Task: estimate the r2SCAN+rVV10 result for cubic TlSbO3 [Fd-3m, cubic].
Answer: magnetic moment 0.00 μB per atom

Q: What does r2SCAN give for LiInSb [F-43m]?
A: The magnetic moment is 0.00 μB per atom.

Task: estimate the r2SCAN result for orthorhombic Ag2Se [Pbcm, orthorhombic].
Answer: magnetic moment 0.00 μB per atom

Task: estimate the r2SCAN+rVV10 result for Na3PaTe4 [Cmmm].
Answer: magnetic moment 0.00 μB per atom

Task: estimate the r2SCAN result for cubic FeSeS [P2_13, cubic].
Answer: magnetic moment 0.00 μB per atom

Q: What does HSE06 give for orthorhombic CsCuO2 [Cmcm, orthorhombic]?
A: The magnetic moment is 0.00 μB per atom.

Task: estimate the r2SCAN+rVV10 result for triclinic KAs3O4Cl2 [P1, triclinic].
Answer: magnetic moment 0.00 μB per atom

Task: estimate the LDA result for Co2B [I4/mcm].
Answer: magnetic moment 0.51 μB per atom
When it is measured, the saturation moment per atom is 0.507 μB (printed per 3d atom).

Q: What does r2SCAN give for OsAsP [P2/m]?
A: The magnetic moment is 0.00 μB per atom.

Task: estimate the r2SCAN+rVV10 result for RbNaSiO3 [P21].
Answer: magnetic moment 0.00 μB per atom

Q: What does r2SCAN+rVV10 give for Li4SrN2 [I41/amd]?
A: The magnetic moment is 0.00 μB per atom.

Q: What does r2SCAN give for BaBiO2Br [I4mm]?
A: The magnetic moment is 0.00 μB per atom.

Task: estimate the r2SCAN result for TiTaRu2 [Fm-3m].
Answer: magnetic moment 0.00 μB per atom

Task: estimate the r2SCAN+rVV10 result for cubic Tl2MnVI6 [Fm-3m, cubic].
Answer: magnetic moment 0.80 μB per atom

Task: estimate the r2SCAN result for cubic ScTaRh2 [Fm-3m, cubic].
Answer: magnetic moment 0.00 μB per atom

Q: What does rev-vdW-DF2 give for trigonal Sb2PoTe2 [P-3m1, trigonal]?
A: The magnetic moment is 0.00 μB per atom.